Calculated properties

Task: estimate the PBEsol result for the band of the bend of OH bonded to Hf and Si (the lower in wavenumber of 2 such; one mode per cell) at the reacting site after the step O-H* + HfCl4 → O-HfCl3* + HCl on α-quartz SiO₂(10-10) slab with vicinal silanols at 7.6 per nm² (1.3 nm² cell) (remark: not checked against measurements; the product may have lower forms; rough, from few k-points).
Answer: sum of the two in-plane components of the infrared intensity per cell 7.2 km/mol